When the gas-phase dissociative electron attachment e⁻ + Ta(NEt)I3 → Ta(NEt)I2⁻ + I is calculated with PBE0-D3(BJ)//ωB97X-D3(BJ) (remark: not checked against measurements; a ground state's spin is unsure), the thermochemical threshold energy at 0 K is 1.96 eV.

When the surface reaction CHNH2_ads → CHNH_ads + H_ads on IrAl(110), Al/Ir termination is calculated with r2SCAN+rVV10//rev-vdW-DF2 (remark: the same calculation in rev-vdW-DF2 missed its lab check), the activation barrier from the adsorbed reactant is 0.97 eV.

We ran HSE on Nb2CP (P63/mmc) (r2SCAN structure) and found that its ballistic conductance per area (across the (0001) plane) is 0.626 ×10¹⁵ S/m², its ballistic conductance per area (across the (10-10) plane) is 0.577 ×10¹⁵ S/m², its ballistic conductance per area (across the (11-20) plane) is 0.571 ×10¹⁵ S/m² and its ballistic conductance per area (across the (10-11) plane) is 0.583 ×10¹⁵ S/m².

We ran RPBE//rev-vdW-DF2 on the PhEt-covered ruthenium (10-11) surface (1.59 nm² cell, PhEt: ethylbenzene) (remark: not checked against measurements) and found that its mean adsorption energy per adsorbate (negative if bound) (0.6 per nm²) is -0.75 eV, its mean adsorption energy per adsorbate (negative if bound) (1.3 per nm²) is -0.64 eV, its mean adsorption energy per adsorbate (negative if bound) (1.9 per nm²) is -0.49 eV and its mean adsorption energy per adsorbate (negative if bound) (2.5 per nm²) is -0.09 eV.

We ran detailed balance with unit sticking on optB88-vdW//rev-vdW-DF2 on Al(C2H5)2I adsorbed on Al/Sc-terminated Al3Sc(111) (remark: the same calculation in rev-vdW-DF2 missed its lab check on binding energies; an adsorbate has partly split; some starts fell apart, so it may be short-lived) and found that its log10 of the desorption rate constant in s⁻¹ (200 °C) is -3.1, its log10 of the desorption rate constant in s⁻¹ (300 °C) is 0.6 and its log10 of the desorption rate constant in s⁻¹ (400 °C) is 3.1.

We ran r2SCAN+rVV10 on the 6-cation-layer brookite TiO2(001) slab in vacuum (hkl for a 9.2 × 5.4 × 5.1 Å cell, 2 O_ads (peroxo) per 50 Å² cell per side) (remark: not checked against measurements; these methods wrongly put other TiO2 phases below rutile) and found that its energy relative to the bulk rutile (P42/mnm) phase and free O2 at 0 K is 409.0 meV per cation and its energy of the crystal that it was cut from relative to the bulk rutile (P42/mnm) phase is -15.8 meV per cation.

We ran r2SCAN-D4//ωB97X-D3(BJ) on the gas-phase dissociative electron attachment e⁻ + NbF5(NH3) → NbF5⁻ + NH3 (remark: not checked against measurements) and found that its thermochemical threshold energy at 0 K is -0.37 eV.

We ran ωB97M-V/SMD//B3LYP-D4 on the intermediate in the aqueous cleavage of the Si-C bond of Si(OH)3-CH(SiH3)2 (a cluster model of SiC or SiCO) by water (3 further explicit waters, in pure water, associative path; at this point: adduct) and found that its Si-C Wiberg bond order (bond to the leaving group) is 0.70, its intrinsic atomic orbital charge on the central Si is 1.77 e and its intrinsic atomic orbital charge on the leaving C is -1.29 e.

We ran r2SCAN+rVV10 on t-ZrO2:Mg (P42/nmc) with 6.25% Mg on the cation sublattice and 3.12% charge-compensating V_O on the O sublattice (on a (111) polar-phase template at 0% epitaxial strain, in its own energetically favored orientation, one Zr30Mg2O62 quasirandom configuration) and found that its volume per cation site is 33.39 Å³ and its mean in-plane stress (positive if tensile) is 0.2 GPa.

When the reaction CHCHCCCH* → CHCHC* + CHC* on Co/Si-terminated CoSi(100) is calculated with harmonic transition-state theory on r2SCAN+rVV10//rev-vdW-DF2 (remark: the same calculation in rev-vdW-DF2 missed its lab check on barriers; the slab's lower magnetic state isn't used), the log10 of the forward rate constant in s⁻¹ (200 °C) is 0.9, the log10 of the forward rate constant in s⁻¹ (300 °C) is 3.1, the log10 of the forward rate constant in s⁻¹ (400 °C) is 4.7 and the log10 of the backward rate constant in s⁻¹ (300 °C, per site at unit coverages) is 8.3.

When Mg on Hf's site next to interstitial H in monoclinic HfO2 (P21/c) (charge 0, spin 1/2, about C1 symmetry) is calculated with HSE (remark: this charge is never the stable one), the net spin on all the H atoms is 0.00 electrons, the net spin on all the Hf atoms is -0.03 electrons, the net spin on all the Mg atoms is 0.00 electrons and the net spin on all the O atoms is 1.03 electrons.

When the reaction of the HF2⁻ anion with SiH3–GeH3 (model compound for SiGe) that cleaves the Si–Ge linkage in water (3 extra explicit H2O, [etchant] = 1 M, associative pathway) is calculated with DLPNO-CCSD(T)/CBS//B3LYP-D4 plus ωB97M-V/SMD solvation (remark: this method missed its lab check; no saddle was found, so a constrained structure stands in for it), the Gibbs energy of the second transition state relative to the separated reactants (Si-Ge breaks, 25 °C) is 71.0 kJ/mol.

When gaseous ClO2 (name: chlorine dioxide) is calculated with binary-encounter-Bethe (BEB) theory on Hartree-Fock orbitals with an ωB97M-V threshold (remark: not checked against measurements; its ionization threshold is unsure), the electron-impact ionization rate coefficient (Maxwellian electrons, kT = 2 eV) is 4.2e-17 m³/s, the electron-impact ionization rate coefficient (Maxwellian electrons, kT = 3 eV) is 4.5e-16 m³/s, the electron-impact ionization rate coefficient (Maxwellian electrons, kT = 5 eV) is 3.8e-15 m³/s and the electron-impact ionization rate coefficient (Maxwellian electrons, kT = 10 eV) is 2.5e-14 m³/s.

We ran HSE on wurtzite AlN with Be on 16.7% of the cation sites and Zr on 16.7% of the cation sites (stress-free, one quasi-random Al32Be8Zr8N48 cell) and found that its static permittivity perpendicular to c (at fixed strain) is 10.70 and its static permittivity along c (at fixed strain) is 15.21.

When the band of the N-C stretch of CH2 bonded to C and N (mixed with the rock of CH3 bonded to C; the lower in wavenumber of 2 such; 2 modes per cell) at the reacting site after the step Hf(NEtMe)4 → Hf(NEtMe)3* + NEtMe* on p(2×2) asymmetric-dimer phase of bare Si(100) (cell covering 1.2 square nanometres) is calculated with r2SCAN+rVV10 (remark: the product may have lower forms), the mean length of the stretching bonds is 1.480 Å, the Cartesian force constant between the bond's two atoms (along the bond) is 15.5 eV/Å² and the share of the named motion in the band is 28 %.

When Ru/Ir(111) (single adatom, 3% biaxial tensile strain) is calculated with r2SCAN+rVV10 (remark: functionals disagree on its spin), the distance to the nearest Ir atom (at its lowest site) is 2.39 Å, the height above the clean surface's outermost atom (at its lowest site) is 1.55 Å, the Bader charge (at its lowest site) is 0.28 e, the magnitude of its Hirshfeld spin moment (at its lowest site) is 1.62 μB and the energy in the hcp hollow less that in the fcc hollow is -0.200 eV.

When In-P bond oxidation in an aqueous medium with H2O2 as the oxidizing agent (InP represented by an In(OH)2(H2O)-PH2 cluster) (multistep oxidation in 1 M etchant with 3 extra explicit solvent waters) is calculated with ωB97M-V/SMD//B3LYP-D4 (remark: this method missed its lab check; probably too high, as this functional overestimates saddles with a long O-O bond; the metal has fewer neighbors than in many solids, so may react far more easily than its film; the metal may hold too few waters; ωB97M-V's barriers on metals are below measured ones), the Gibbs energy barrier at 25 °C (largest rise from the reactants or any minimum reached first) is 127.6 kJ/mol and the log10 of the Eyring rate per bond in s⁻¹ (25 °C, 1 mol/L of etchant) is -9.6.

When MoCl3(NH2)(g) dissociating to MoCl3(g) and NH2(g) is calculated with CCSD(T)//ωB97X-D3(BJ) (remark: not checked against measurements), the bond dissociation energy at 0 K is 3.07 eV.

We ran HISS on O interstitial in amorphous In-Ga-O (In:Ga = 1:2) (at a site where it rests at charge 0 as a peroxide ion, with O bonded to Ga at 1.82 Å, and O bonded to Ga at 1.81 Å, Ga at 2.22 Å, Fermi level at the conduction band minimum, against ½O2) (remark: a learned potential made the glass; not checked against measurements, and a related check on crystals missed; one site in one model; includes a lasting rearrangement of the glass) and found that its formation energy (charge -2) is -2.80 eV.

We ran HSE06 ΔSCF on r2SCAN+rVV10 geometries on a surface O atom (bonded to 2 Si, and to Al of the adsorbate; 1.0 Å below the adsorbate-free surface's top heavy atom) beside intact adsorbed AlMe2(OiPr) on SiO2 (amorphous, 4.1 surface OH per nm²) (surface concentration Γ = 0.69 nm⁻²) (remark: its lab check passed, but had no case like this; one small patch, and a learned potential made the glass; the surface is metastable, as it has a lower form; at best metastable, as a reacted form is lower) and found that its core-level O 1s binding energy (from the vacuum level of the adsorbate-free surface, calibrated to one measured line) is 537.68 eV and its core-level O 1s binding-energy shift (relative to the substrate's own line) is -0.49 eV.

When missing O atom with N added, near the boundary of amorphous SiO2 on amorphous InGaZnO4 (depth in a-InGaZnO4 = 2.2 Å, relative to interface 1) is calculated with HSE (remark: one site in one model; a metastable level; the glass itself may hold the carrier; a nearby site is lower; a lower state of another sort isn't counted; includes a wider rearrangement of the stack; an unsure charge correction; this method missed its lab check), the transition level above valence band of amorphous InGaZnO4 (+4/+3) is 1.88 eV.

When one Cr atom on free-standing pristine monolayer h-BN, at 4% biaxial tension is calculated with r2SCAN+rVV10 (remark: not checked against measurements; assumes that the spin changes freely), the barrier to pass through the sheet from where it lands is 4.64 eV.

We ran DLPNO-CCSD(T)/CBS//B3LYP-D4 plus ωB97M-V/SMD solvation on the aqueous cleavage of the Si-B bond of SiH2(OH)-BH3⁻ (a cluster model of boron-doped silicon) by OH⁻ (3 additional explicit water molecules, 1 M etchant, direct pathway without adduct formation) (remark: this method missed its lab check; continuum solvation is poor at so high a charge) and found that its Gibbs energy barrier at 25 °C (largest rise from the reactants or any minimum reached first) is 159.4 kJ/mol and its log10 of the Eyring rate per bond in s⁻¹ (25 °C, 1 mol/L of etchant) is -15.1.

We ran RPBE on rescaled rev-vdW-DF2 geometries on substitutional B at the Ni site 1.6 Å below the Ni/Si-terminated NiSi(010) surface (boron atom shifts off its nominal site on relaxing, crystal axes b < a < c) (remark: the same calculation in rev-vdW-DF2 missed its lab check on pure metals) and found that its substitution energy (B taken from gaseous BH3 minus 3/2 H2, Ni returned to ferromagnetic solid Ni) is 1.37 eV and its segregation energy (from the like site 5.0 Å deep, negative if this site is favored) is -0.63 eV.